* α-quartz SiO2(10-10) with 7.6 vicinal silanols per nm², etch step (*O)SiF3 + HCl(g) → *OH + SiClF3(g) (HCl breaking the last Si-O back bond; once the site has reacted with 2 HF), 1.31 nm² cell: transition-state theory on HSE06-D3(BJ)//r²SCAN+rVV10 with a ωB97M-V cluster correction (remark: r2SCAN+rVV10 missed its lab check on barriers; a higher saddle may lie on the way) log10 of the elementary-step rate per free surface site in s⁻¹ from the gas at p = 1 Torr and T = 25 °C -17.3, log10 of the elementary-step rate per free surface site in s⁻¹ from the gas at p = 1 Torr and T = 250 °C -9.1, log10 of the elementary-step rate per free surface site in s⁻¹ from the gas at p = 1 Torr and T = 600 °C -4.7, base-10 logarithm of the first-order rate constant in s⁻¹ for reaction of the adsorbed reactant at 25 °C -13.0, base-10 logarithm of the first-order rate constant in s⁻¹ for reaction of the adsorbed reactant at 250 °C -2.4, base-10 logarithm of the first-order rate constant in s⁻¹ for reaction of the adsorbed reactant at 600 °C 3.2
* (111) surface of germanium with every outermost atom terminated by a single hydrogen atom, etch step (*Ge)SiH2F + HF(g) → *GeH + SiH2F2(g) (HF breaking the last Si-Ge back bond), 1.25 nm² cell: transition-state theory on RPBE//r²SCAN+rVV10 (remark: r2SCAN+rVV10 missed its lab check on barriers) log10 of the elementary-step rate per free surface site in s⁻¹ from the gas at p = 1 Torr and T = 25 °C -19.5, log10 of the elementary-step rate per free surface site in s⁻¹ from the gas at p = 1 Torr and T = 250 °C -10.1, log10 of the elementary-step rate per free surface site in s⁻¹ from the gas at p = 1 Torr and T = 600 °C -5.0
* hydroxylated monoclinic HfO2(-111) with 2.3 terminal and 2.3 bridging OH/nm², reaction O-AlMeCl* + H2O → O-AlCl(OH)* + CH4 (co-reactant's ligand exchange; following O-H* + AlMe2Cl → O-AlMeCl* + CH4; the grafted Al is bonded to one O and one OH of the surface), 1.31 nm² cell: transition-state theory on RPBE//r²SCAN+rVV10 (remark: r2SCAN+rVV10 missed its lab check on barriers; a higher saddle may lie on the way; a lower path may exist; the barrier may be largely the molecule's release from another site) common logarithm of the barrier-crossing frequency per free site, in s⁻¹, from the gas at 1 Torr and 300 °C -5.5, common logarithm of the barrier-crossing frequency per free site, in s⁻¹, from the gas at 1 Torr and 400 °C -4.4, log₁₀ of the first-order rate constant for reaction from the adsorbed state, in s⁻¹, at 100 °C -6.8, log₁₀ of the first-order rate constant for reaction from the adsorbed state, in s⁻¹, at 200 °C -2.6, log₁₀ of the first-order rate constant for reaction from the adsorbed state, in s⁻¹, at 300 °C 0.1, log₁₀ of the first-order rate constant for reaction from the adsorbed state, in s⁻¹, at 400 °C 2.0
* clean (11-20) face of InN, reaction N2H4(g) → N2H3* + H* (dissociative adsorption; N2H3 goes to the In atom and H to the N atom) at two bonded surface atoms (bare In and bare N), 1.40 nm² cell: transition-state theory on RPBE//r²SCAN+rVV10 (remark: r2SCAN+rVV10 missed its lab check on barriers; a higher saddle may lie on the way) common logarithm of the barrier-crossing frequency per free site, in s⁻¹, from the gas at 1 Torr and 700 °C 2.1, log₁₀ of the first-order rate constant for reaction from the adsorbed state, in s⁻¹, at 400 °C 7.1, log₁₀ of the first-order rate constant for reaction from the adsorbed state, in s⁻¹, at 550 °C 8.3, log₁₀ of the first-order rate constant for reaction from the adsorbed state, in s⁻¹, at 700 °C 9.1